First-principles data

crystal & system & theory & remark & result \\
\hline
(101) surface of α-cristobalite SiO2 with a single-silanol density of 4.9 nm⁻² & Ga atom (bonded to 3 C, and to O of the surface) of intact adsorbed Ga(tBu)3, adsorbed at an areal density of 0.61/nm² & HSE06 ΔSCF on r²SCAN+rVV10 geometries & not checked against measurements & core-level Ga 2p3/2 binding-energy shift (relative to Ga bonded to 3 C in gaseous Ga(tBu)3) -1.06 eV \\
bare β-Ga2O3 (010) surface & surface Ga atom (bonded to 3 O, and to Cl of the adsorbate; 0.1 Å below the adsorbate-free surface's top heavy atom) beside reacted Cl2 (split into Cl (on O) and Cl (on Ga)), adsorbed at an areal density of 0.73/nm² & PBEsol ΔSCF on r²SCAN+rVV10 geometries & its lab check passed, but had no case like this; the surface is metastable, as it has a lower form; other products may be lower & Ga 2p3/2 binding energy shift relative to the substrate peak 0.22 eV \\